Calculated properties

Q: What does r2SCAN+rVV10 give for a Si dangling bond (backed by two Si and one Ge) near the interface of SiO2 on Si0.5Ge0.5(001) strained to Si (0.8 Å into the Si0.5Ge0.5 from interface 2, total charge 0, reaction: Si• + HF → Si-F + H) (remark: one path at one site in one model; not checked against measurements)?
A: The energy of the separated products relative to the separated reactants is 0.25 eV.